Computed values

1. hydroxylated monoclinic HfO₂(1̄11) surface (2.3 terminal OH/nm², 2.3 bridging OH/nm²), surface Hf atom (bonded to 5 O, and to F of the adsorbate; 2.0 Å below the adsorbate-free surface's top heavy atom) beside reacted NF3 (split into FN (on O) and 2 × F (on Hf)), coverage 0.76 per nm²: PBEsol ΔSCF on r2SCAN+rVV10 geometries (remark: its lab check passed, but had no case like this; other products may be lower; less sure for a transition metal in a compound) Hf 4f7/2 core-level shift with respect to the substrate line 0.41 eV